Computed values

Task: estimate the PBEsol on HSE06 geometries result for Al-site Mg next to H in an interstitial position in theta-alumina (charge +1, spin 1/2, on the Al site with 6 O at a mean 1.93 Å, about C1 symmetry, nucleus: Al with 6 O at 1.87 to 1.98 Å, 1.98 Å from the atom with the most spin) (remark: HSE06, which gave the structure, may spread the hole too far).
Answer: aluminum-27 nuclear quadrupole coupling eQV_zz/h 3.32 MHz and spin density integrated over the atom's Voronoi cell -0.004 electrons

Q: What does r2SCAN on HSE06 geometries give for Sb on N's site in wurtzite AlN [P63mc] (charge +2, spin 1, about Cs symmetry, nucleus: Al with 4 N at 1.87 to 2.04 Å, 1 Sb at 2.56 Å and 3 Al at 2.57 to 2.58 Å, 2.56 Å from the atom with the most spin)?
A: The aluminum-27 nuclear quadrupole coupling eQV_zz/h is 10.4 MHz and the spin density integrated over the atom's Voronoi cell is 0.056 electrons.